formula & space group & system & theory & remark & result \\
\hline
D022 NbAl3 & I4/mmm & Co substituting for Al (site 2 of 2), 1 in 27 & hybrid DFT (HSE06) & doubtful & net spin moment of the cell 2.647 μB \\
MoRuGe2 & P21 & - & LAK & doubtful: it includes the strain energy of another functional's geometry & formation energy -0.12 eV per atom \\
rutile GeO2 & P42/mnm & Pb substituting for Ge, 1 in 8 & AM05 & doubtful: it includes the strain energy of another functional's geometry & substitution energy 3.55 eV \\
Ca3Cu4 & R-3 & neutral Ca interstitial, 28-atom cell, Cu-rich & rev-vdW-DF2 & doubtful: it includes the strain energy of another functional's geometry & formation energy 1.80 eV \\
orthorhombic PtSnO4(100) & No. 65 & film thickness 9.8 Å & DFT (r2SCAN) & - & surface energy 1.81 J/m² \\
M-type LuTaO4 & C2/c & H substituting for O (3-fold site), 6.25% H & hybrid DFT (HSE06) & - & calculated widest gap near the Fermi level 3.769 eV; calculated gap between filled and empty levels 1.774 eV; net spin moment of the cell 1 μB; largest spin moment on one atom 0.671 μB \\
monoclinic Sn4Pb4Se3Te5 & No. 8 & germanium incorporated on the lead sublattice (site 1 of 3), 1 in every 8 substituted & rev-vdW-DF2 & doubtful: it includes the strain energy of another functional's geometry & substitution energy 0.74 eV \\
hexagonal Zn3Ta(0001) & No. 194 & film thickness 6.7 Å & hybrid DFT (HSE06) & - & work function 4.28 eV \\